Computed values

| crystal | space group | case | method | remark | result | experiment |
|---|---|---|---|---|---|---|
| Nb$_{3}$Sn | Pm$\bar{3}$m | 3 GPa | GGA-PBE | - | N(E) within ~0.2 eV of E$_{F}$ 1.015 states/eV per atom; ⟨v$_{F}$⟩ 3.035 10⁵ m/s | - |
| CoMnO3 | R-3 | -0.8% biaxial strain in the (0001) plane | GGA-PBEsol | not the ground state | net magnetization 1.2 μB/atom | unstrained CoMnO3 (ilmenite, R-3): saturation moment per atom 0.14 μB (approximate, per formula unit) |
| ReMo$_{2}$WS$_{8}$ | Pmm2, #25 | - | GFN1-xTB (tight binding) | doubtful: it relaxed to a cell whose proportions differ from the given one's by over 8% | N(E) within ~0.4 eV of E$_{F}$ 0.216 states/eV per atom | - |
| CdPbSSe | R3m | (0001) biaxial strain, ε = -0.8% | GGA-PBE | - | ΔE vs. the undeformed cell 0.936 meV per atom; avg. in-plane stress (+ = tension) -0.714 GPa | - |
| NaLaPI | P4/mmm | - | PBE+D3 | - | incompressibility 47 GPa | - |
| CoO$_{5}$ScSr$_{2}$ | Ima2 | - | r2SCAN meta-GGA | - | maximum local spin moment 2.860 μ_B | - |
| CNTi$_{2}$ | P4/mmm | - | GGA-PBEsol | - | density of states at the Fermi energy 0.307 states/eV per atom; ⟨v$_{F}$⟩ 6.104 10⁵ m/s | - |
| ordered WS$_{0.5}$Se$_{1.5}$ | C2/m | - | PBE+D3(BJ) | - | volume 19 Å3/atom | - |
| ordered Al$_{0.25}$Ga$_{0.75}$P | P$\bar{4}$3m | - | WC | - | directionally averaged hole effective mass (harmonic mean) 0.241 m₀ | - |
| AlInO$_{3}$ | Pm$\bar{3}$m | - | revTPSS | - | N(E) within ~0.2 eV of E$_{F}$ 0.221 states/eV per atom | - |
| Al$_{8}$Ta$_{2}$TiW | Imm2 | - | PET-OMAD-S (machine-learned potential) | - | shear modulus (VRH average) 58.83 GPa; Hill-averaged Young's modulus 153.6 GPa | - |
| AlGaInN$_{3}$ | P3m1 | +3.6% [0001] uniaxial strain | GGA-PBEsol | - | volume 13 Å3/atom | - |
| ordered Ge$_{0.5}$Sn$_{0.5}$O$_{2}$ | P$\bar{4}$m2 | - | HSE06@PBE | - | calculated band gap E$_{g}$ 2.1 eV | - |
| F$_{8}$InMnNa$_{2}$ | Cmcm | - | r2SCAN meta-GGA | - | maximum local spin moment 3.740 μ_B | - |
| BiO$_{6}$Sr$_{2}$Ta | P4/mmm | - | MACE-MPA-0 (machine-learned potential) | - | frequency of the lowest Γ-point optical mode (negative values denote imaginary frequencies) -214.7 cm-1 | - |
| BiS$_{3}$Sb | - | freestanding sheet | GGA-PBE | - | cell length a 3.992 Å; average distance from each atom to its closest neighbor 2.758 Å; thickness d from the bottommost to the topmost atom 6.581 Å; shortest Sb–X distance (X in the first shell) 2.693 Å; maximum first-shell Sb–neighbour separation r$_{max}$ 2.924 Å | - |